{"compound": "Y2Sc2InN5", "space_group": "R3m", "method": "MACE-MPA-0 (machine-learned potential)", "heat of formation [eV atom⁻¹]": -1.4}
{"compound": "CdSnO2", "system": "sheet", "method": "DFT-PBE", "remark": "doubtful", "electron affinity χ [eV]": 3.4}